Computed values

TM gives SnZrSe4 (C2/m) (remark: doubtful: it includes the strain energy of another functional's geometry) an energy of formation of -0.86 eV/atom. DFT-r2SCAN predicts that K3Na2I5 (Immm) has a hole mass (harmonic mean over directions) of 1.303 m_e. DFT-r2SCAN predicts that Ag substituting for Pt (site 1 of 4) in Pt2Cu (P3m1) (1 in 24) has a substitution energy of 0.50 eV. DFT-PBEsol predicts that Sr4Ba3 (I4/mmm) has a volume of 54.2 Å³/atom. vdW-DF predicts that a substitutional P impurity at the C site (next to 3 Ta and 3 Ti) in Ti2TaC3 (P-3m1) (sublattice concentration 1/12) (remark: doubtful: it includes the strain energy of another functional's geometry) has a substitution energy of 1.79 eV. rVV10 predicts that a neutral Te vacancy in PuNTe (P4/nmm) (24-atom cell) has a density of states within about 0.4 eV of the Fermi level of 1.492 states/eV per atom, a spin polarisation near the Fermi level of 66.42 %, a net spin moment of the cell of 29.96 μB and a largest spin moment on one atom of 3.723 μB. DFT-HSE06 gives a slab cut parallel to the (110) plane of HgSb2 (about 10 Å thick, with arsenic in place of the outermost antimony) a work function of 4.79 eV. DFT-r2SCAN predicts that Al6ZnMgEu2 (C222) has a net moment of 1.40 μB/atom. DFT-r2SCAN gives Hf5TiC2N4 (C2/m) a density of states within about 0.4 eV of the Fermi level of 0.272 states/eV per atom. rVV10 predicts that a substitutional Hg impurity at the Al site in AlRu4Nb2Ti (R-3m) (sublattice concentration 1/4) has a density of states within about 0.4 eV of the Fermi level of 0.585 states/eV per atom. DFT-PBEsol gives Fe5Sb4 (110) (I4/m) (6.5 Å thick film) a surface energy of 0.61 J/m2. DFT-r2SCAN gives GaGeSb (R-3m) a density of states within about 0.2 eV of the Fermi level of 0.061 states/eV per atom.